HSE06 gives Pb2AlLiO6 in R3 a computed largest eigenvalue gap in the neighborhood of the Fermi level of 2.041 eV and a computed electronic gap between occupied and empty levels of 2.041 eV.